Computed values

ordered Mg0.5Cd0.5O(110) surface (P4/mmm), t_film = 4.6 Å; DFT (PBE); γ_surf: 0.5 J m⁻²
WMoN(110) surface (P2/m), t_film = 4.9 Å; MACE-MPA-0 (machine-learned potential); γ_surf: 1.6 J m⁻²
ordered Hf0.5Zr0.5C(11-20) surface (R-3m), t_film = 5.0 Å; PET-OMat-S (machine-learned potential); γ_surf: 3.3 J m⁻²
FeCoPd(100) surface (I4mm), t_film = 5.6 Å; DFT (PBE); γ_surf: 1.6 J m⁻²